Calculated properties

| Compound | Space group | Case | Theory | Remark | Result | experimental value |
|---|---|---|---|---|---|---|
| NbAu2 | I4/mmm | (001) surface, 6.0 Å film | HSE06 | - | electron work function 4.24 eV | - |
| SbS | P-3m1, No. 164 | - | rev-vdW-DF2 | - | lattice parameter a 3.993 Å; c-axis length 22.05 Å | - |
| TiPt4Se10 | P-3m1, No. 164 | Pt_{i}× center, 45-atom cell, from the pure elements | r2SCAN | doubtful: it includes the strain energy of another functional's geometry | defect formation enthalpy ΔH_f 0.93 eV | - |
| SnSi7C2 | Cm, No. 8 | Va_{Si}× center (site 7 of 7), 30-atom cell | optB88-vdW | - | electronic density of states near the Fermi level (within about 0.4 eV) 0.108 states/eV per atom | - |
| CaPb | P4/mmm, No. 123 | - | LDA | doubtful: it includes the strain energy of another functional's geometry | formation energy per atom -0.62 eV/atom | formation enthalpy -28.6 kcal/mol (298 K) |
| Ba2CaB2S6 | C2/m | - | PBEsol+D3 | doubtful | hole effective mass (harmonic mean over directions) 0.640 mₑ | - |
| L12 TiCo3 | Pm-3m | Sb substituting for Co, 1 in 24 | r2SCAN | doubtful: the cells may differ in a second way, such as a distortion that only some of them made, so their differences needn't come from the stated change | electronic density of states near the Fermi level (within about 0.4 eV) 0.672 states/eV per atom; spin polarization P close to the Fermi level -73.38 %; net spin magnetization integrated over the cell 17.48 μB; largest atomic spin magnetic moment 1.774 μB | - |
| CoS2O6F2 (cobalt(II) fluorosulfate) | P-3, No. 147 | sheet, 1 layer | rVV10 | - | formation energy per atom -1.39 eV/atom | - |
| AgBC4PN3 | R3m, No. 160 | - | HSE06 | - | computed band gap E_g 5.07 eV | - |
| Cr2Pd9Sb | P4/mmm, No. 123 | - | PBEsol+DMFT | - | largest local d moment surviving at long times in the paramagnet 4.290 μB; largest instantaneous d-shell magnetic moment 4.385 μB | - |
| Mg2AuAg | Fm-3m, No. 225 | - | PBEsol | - | electronic density of states near the Fermi level (within about 0.2 eV) 0.270 states/eV per atom; mean Fermi speed 12.63 10⁵ m/s | - |
| Ta2Ru3 | I4/mmm, No. 139 | - | r2SCAN | - | average volume per atom 15.7 Å³ per atom | - |
| Pt2B | Fddd, No. 70 | - | HSE06 | - | electronic density of states near the Fermi level (within about 0.4 eV) 0.223 states/eV per atom | - |
| SrCu2As2 | - | (100) film, about 11 Å thick (on the ordered crystal's own axes), with Ni for the outermost Cu | TASK | - | computed band gap E_g 0.00 eV | - |
| RbKGa2H2 | Cm, No. 8 | - | LDA | - | computed band gap E_g 0.00 eV | - |
| Zn3GeSb4 | I-42m, No. 121 | Ge_{Zn}× center (site 1 of 2), 32-atom cell, from the pure elements | HSE06 | doubtful: it includes the strain energy of another functional's geometry | defect formation enthalpy ΔH_f -0.56 eV | - |
| β-RbCO2 | - | Va_{O}× center (site 1 of 2), 32-atom cell | PBEsol0 | doubtful | computed largest energy gap near the Fermi level 3.033 eV | - |
| Nb2CoSi2 | C2/m | - | MACE-MPA-0 (machine-learned potential) | - | formation energy per atom -0.68 eV/atom | - |
| Hf2Zr2N3 | P-1, No. 2 | Va_{Zr}× center, 28-atom cell | PBEsol | - | electronic density of states near the Fermi level (within about 0.4 eV) 0.337 states/eV per atom | - |
| KCuTe(11-20) slab | P-6m2, No. 187 | 19.7 Å film | HISS | - | computed band gap E_g 2.12 eV | - |
| Pt3TiTeSe7 | Cm, No. 8 | - | r2SCAN+D3(BJ) | - | electronic density of states near the Fermi level (within about 0.4 eV) 0.185 states/eV per atom | - |
| rocksalt scandium monosulfide | Fm-3m, No. 225 | Bi_{Sc} center, 1 in 27 | PBEsol | - | electronic density of states near the Fermi level (within about 0.4 eV) 0.457 states/eV per atom | - |
| Rb2MgCl2I2 | I4/mmm, No. 139 | - | HSE06 | - | formation energy per atom -1.82 eV/atom | - |
| Ca6TiO8 | Fm-3m, No. 225 | Va_{O}× center (6-fold site), 30-atom cell | HSE06 | - | computed largest energy gap near the Fermi level 3.255 eV; computed E_gap (HOMO-LUMO) 1.499 eV | - |
| hexagonal GST-147 | - | Co_{Ge} center, 1 in 4 | HSE06 | doubtful: it includes the strain energy of another functional's geometry | energy of substitution -0.02 eV | - |
| SrCaHgP2 | Cmc21, No. 36 | Ba_{Sr} center, 1 in 6 | r2SCAN | - | energy of substitution -0.01 eV | - |
| ZrTaSe4 | P-3m1, No. 164 | Br_{Se} center (next to 3 Ta), 1 in 16 | optB88-vdW | - | electronic density of states near the Fermi level (within about 0.4 eV) 0.355 states/eV per atom | - |
| TiIr2 | Pnma | - | PBEsol | - | average volume per atom 14.3 Å³ per atom | - |
| Pt2Te3 | C2/m, No. 12 | Mg_{Pt} center (next to 3 Pt and 3 Te), 1 in 12 | r2SCAN | doubtful: it includes the strain energy of another functional's geometry | energy of substitution 0.39 eV | - |
| AgZnTe2 | I-42d | (110) surface, 8.8 Å film | PBEsol | - | surface energy per unit area 0.35 J/m² | - |
| LaFeSi2 | P21/m | neutral B interstitial, 32-atom cell | r2SCAN | - | electronic density of states near the Fermi level (within about 0.4 eV) 0.489 states/eV per atom | - |
| RbSnTe2S | P-1, No. 2 | - | r2SCAN | - | formation energy per atom -0.69 eV/atom | - |